- gamma-Si3N4 [Fd-3m], neutral Si vacancy (4-fold site), 28-atom cell: HSEsol (remark: doubtful: the cell, or its vacuum, may be too small for this result) computed widest gap near the Fermi level 1.935 eV, computed gap between filled and empty levels 1.841 eV; vs experimental value: undoped Si3N4 (c (cubic), Fd-3m): band gap = 4.8 eV
- cotunnite-type SrH2 [Pnma], (001) surface, 14.4 Å film: SevenNet-l3i5 (machine-learned potential) surface energy 0.44 J/m2